| Crystal | Symmetry | Theory | Resistivity due to phonon scattering at 77 K, calculated with Ziman's formula [μΩ cm] |
|---|---|---|---|
| OsGa | Pm-3m | the Boltzmann equation for a metal (r2SCAN, scaled by Ziman's formula, with PBEsol's spin-orbit correction) | 2.90 |